{"formula": "hafnium disilicide", "sg": "Cmcm, orthorhombic", "case": "suspended 0.82 nm diameter [001]-oriented nanowire, 12 atoms per repeat, as Hf4Si8, in a competing nonmagnetic state", "xc": "RPBE on rescaled r²SCAN geometries", "remark": "not checked against measurements; functionals differ widely on its moments; another spin state competes", "ballistic conductance per cross-sectional area (300 K, current along the wire) [×10¹⁵ S/m²]": 0.505}